Simulation summary

formula; space group; system; method; result
CuPt-ordered In2AsP; R3m; interstitial H; DD-RSH-CAM; "charge-state transition level (+/0) referenced to the VBM 0.87 eV; charge-state transition level (+/0) under the CBM 0.00 eV"
Na2MgSi5O12 pyroxene; -; point defect V_Si, 2f site at (0.5, 0.85, 0.25); HSE06; "charge-state transition level (2-/3-) referenced to the VBM 3.07 eV; charge-state transition level (2-/3-) under the CBM 3.93 eV; charge-state transition level (3-/4-) referenced to the VBM 3.80 eV; charge-state transition level (3-/4-) under the CBM 3.20 eV"
chalcopyrite ZnSiSb2; -; point defect Al_Zn; HSE06; "charge-state transition level (+/0) referenced to the VBM 1.16 eV; charge-state transition level (+/0) under the CBM 0.01 eV"
α-germanium; -; F_i-Sn_Ge complex; r2SCAN; charge-state transition level (+/-) referenced to the VBM -0.14 eV